DFT results

crystal & case & theory & remark & result \\
\hline
Al$_2$O$_3$(0001) (α phase, clean surface) & ordered monolayer of the phosphonic acid C11H25O4P (R-PO(OH)2 → RPO3H* + H*, R = 11-hydroxyundecyl, H* on a surface anion), molecules packed at 3.41 per nm², 2 to a cell & optB88-vdW on rev-vdW-DF2 geometries & this kind of calculation missed its lab check; such changes were mostly too negative; protons moved, so the layer isn't quite the equation's product; includes a rearrangement of the surface & work function change upon coating (vacuum level shift, no band bending) 0.34 eV \\
clean Cu(111) & ordered monolayer of the amine C4H11N (R-NH2 → RNH2*, R = butyl), molecules packed at 3.64 per nm², 1 to a cell & r²SCAN+rVV10 on rev-vdW-DF2 geometries & this kind of calculation missed its lab check; such changes were mostly too negative & change in work function after coating (Δφ) -2.49 eV \\
clean Ag(111) & ordered monolayer of the carboxylic acid C5H10O2 (R-COOH → RCOO* + ½ H2, R = butyl), molecules packed at 3.97 per nm², 2 to a cell & r²SCAN+rVV10 on rev-vdW-DF2 geometries & this kind of calculation missed its lab check; such changes were mostly too negative & change in work function after coating (Δφ) -0.18 eV \\
unmodified WO$_3$(001) in the monoclinic phase & ordered monolayer of the amine C10H6F17N (R-NH2 → RNH2*, R = 1H,1H,2H,2H-perfluorodecyl), molecules packed at 1.84 per nm², 1 to a cell & rev-vdW-DF2 & this kind of calculation missed its lab check; such changes were mostly too negative & work function change upon coating (vacuum level shift, no band bending) -0.51 eV \\
bare Ru(0001) & ordered monolayer of the carboxylic acid C13H23F3O2 (R-COOH → RCOO* + ½ H2, R = 12,12,12-trifluorododecyl), 3.97 molecules per nm², 1 per cell & r²SCAN+rVV10 on rev-vdW-DF2 geometries & this kind of calculation missed its lab check; such changes were mostly too negative & change in work function after coating (Δφ) -0.62 eV \\
clean Cu$_2$O(111) surface & ordered monolayer of the thiol C2H6S (R-SH → RS* + H*, R = ethyl, H* on a surface anion), molecules packed at 4.84 per nm², 3 to a cell & BEEF-vdW on rev-vdW-DF2 geometries & this kind of calculation missed its lab check; such changes were mostly too negative; a non-stoichiometric surface may be more stable; the molecules pull a cation off the surface, and may etch it & work function change upon coating (vacuum level shift, no band bending) -1.39 eV \\
clean TiN(100) surface & ordered monolayer of the phosphonic acid C6H7O3P (R-PO(OH)2 → RPO3H* + ½ H2, R = phenyl), molecules packed at 4.48 per nm², 2 to a cell & rev-vdW-DF2 & this kind of calculation missed its lab check; such changes were mostly too negative & change in work function after coating (Δφ) 0.07 eV \\
clean Mo(110) & ordered monolayer of the carboxylic acid C9H18O2 (R-COOH → RCOO* + ½ H2, R = octyl), molecules packed at 4.77 per nm², 1 to a cell & optB88-vdW on rev-vdW-DF2 geometries & this kind of calculation missed its lab check; such changes were mostly too negative; noisy by about 0.05 eV; a carboxylate has bent over, and binds through its carbon too & change in work function after coating (Δφ) -0.84 eV \\
clean Ta(110) & ordered monolayer of the thiol C2H6S (R-SH → RS* + ½ H2, R = ethyl), molecules packed at 4.35 per nm², 1 to a cell & optB88-vdW on rev-vdW-DF2 geometries & this kind of calculation missed its lab check; such changes were mostly too negative; noisy by about 0.05 eV & change in work function after coating (Δφ) -2.33 eV \\
unmodified ZrO$_2$($\bar{1}$11) in the monoclinic phase & ordered monolayer of the carboxylic acid C5H10O2 (R-COOH → RCOO* + H*, R = butyl, H* on a surface anion), molecules packed at 4.51 per nm², 2 to a cell & BEEF-vdW on rev-vdW-DF2 geometries & this kind of calculation missed its lab check; such changes were mostly too negative & work function change upon coating (vacuum level shift, no band bending) -0.82 eV \\
(111)-oriented silicon passivated with one hydrogen atom on each topmost atom & ordered monolayer of the alkyne C14H26 (Si-H* + R-C≡CH → Si-CH=CHR*, R = dodecyl), molecules packed at 3.91 per nm², 2 to a cell & optB88-vdW on rev-vdW-DF2 geometries & this kind of calculation missed its lab check; such changes were mostly too negative & work function change upon coating (vacuum level shift, no band bending) -0.97 eV \\
β-Si$_3$N$_4$(0001) (6.0 OH/nm², 6.0 NH/nm²) & ordered monolayer of the aminosilane C16H21NSi (O-H* + R-SiMe2(NMe2) → O-SiMe2R* + HNMe2, R = biphenyl-4-yl), molecules packed at 2 per nm², 1 to a cell & optB88-vdW on rev-vdW-DF2 geometries & this kind of calculation missed its lab check; such changes were mostly too negative & work function change upon coating (vacuum level shift, no band bending) -1.20 eV \\